DFT results

amorphous Ga-Zn-O with Ga:Zn = 1:2, Zn atom (bonded to 4 O; 3.65 Å from the defect) at an O vacancy (charge +2; the missing O was bonded to 4 Zn; nearest metals Zn at 2.2 Å, Zn at 2.6 Å, Zn at 2.8 Å, Ga at 3.1 Å and Zn at 3.3 Å); r2SCAN (remark: not checked against measurements; a learned potential made the glass; includes a lasting rearrangement of the glass; without the cell's charged background, about 0.2 eV higher per unit of positive charge; with the core hole its sign may differ); Zn 1s binding energy shift in the initial-state approximation, relative to the Zn mean in the pristine film 0.54 eV; initial-state Zn 1s core-level binding energy shift relative to the same atom in the defect-free structure -0.16 eV
amorphous In-Zn-O with In:Zn = 1:5, Zn atom (bonded to 5 O; 2.55 Å from the defect) at interstitial H (charge +1; as a hydroxyl; nearest metals Zn at 2.4 Å, Zn at 2.5 Å, Zn at 2.5 Å, Zn at 2.6 Å and Zn at 2.6 Å); r2SCAN (remark: not checked against measurements; a learned potential made the glass; includes a lasting rearrangement of the glass; without the cell's charged background, about 0.2 eV higher per unit of positive charge; with the core hole its sign may differ); Zn 1s binding energy shift in the initial-state approximation, relative to the Zn mean in the pristine film -0.19 eV; initial-state Zn 1s core-level binding energy shift relative to the same atom in the defect-free structure 0.05 eV
amorphous Ga-Zn oxide (Ga:Zn = 1:1), Zn atom (bonded to 4 O; 3.74 Å from the defect) at an O vacancy (charge +2; the missing O was bonded to 2 Ga and 1 Zn; nearest metals Ga at 2.7 Å, Ga at 3.2 Å, Ga at 3.3 Å, Zn at 3.4 Å and Ga at 3.5 Å); r2SCAN (remark: not checked against measurements; a learned potential made the glass; includes a lasting rearrangement of the glass; without the cell's charged background, about 0.2 eV higher per unit of positive charge; with the core hole its sign may differ); Zn 1s binding energy shift in the initial-state approximation, relative to the Zn mean in the pristine film -0.34 eV; initial-state Zn 1s core-level binding energy shift relative to the same atom in the defect-free structure -0.15 eV